First-principles data

Formula	System	Theory	Remark	Harmonic wavenumber of the highest-frequency mode [cm^-1]
[Au(C2H8NO)(OH)(H2O)2]³⁺ complex in water	square planar, singlet, ligand bound by 1 amine N, protonated at alcohol O ×2; ligand, in any protonation state: ethanolamine	B3LYP-D4/C-PCM with no outer waters	a structure keeps a stray imaginary mode	3724
[Ga(C3H4N2)(H2O)5]³⁺ complex in water	octahedral, singlet, ligand bound by 1 ring N, protonated at ring N; ligand, in any protonation state: pyrazole	B3LYP-D4/C-PCM with no outer waters	-	3787